| formula | case | theory | remark | result |
|---|---|---|---|---|
| CoAl(110)/Pca2_1-Hf$_{0.5}$Zr$_{0.5}$O$_2$(001)/CoAl(110) heterostructure under short-circuit boundary conditions | 8 cation planes thick, ordered alloy, CsCl-type CoAl strained to fit the film, abrupt single-domain model, polarization counted from cubic fluorite, polarized from bottom to top, with one O vacancy in the outermost layer at the top interface, one per 79 Å², neutral cell | spin-polarized r2SCAN+rVV10 on geometries relaxed without spin | not checked against measurements; the electrode is strained by up to 6.9%; the defect may be spread over several sites | uncorrected E$_{vac}$ relative to O$_2$ at 0 K 4.07 eV |
| short-circuited Al(111)/wurtzite Al$_{0.67}$Sc$_{0.33}$N(0001)/Al(111) capacitor | 8 cation planes thick, ordered alloy with zigzag chains of the rarer cation, fcc Al strained to fit the film, abrupt single-domain model, polarized from bottom to top, with one N vacancy in the layer of cation plane 3 from the bottom, one per 55 Å², neutral cell | LDA on r2SCAN+rVV10 geometries | not checked against measurements; an electrode reconstructed | uncorrected E$_{vac}$ relative to N$_2$ at 0 K 4.79 eV |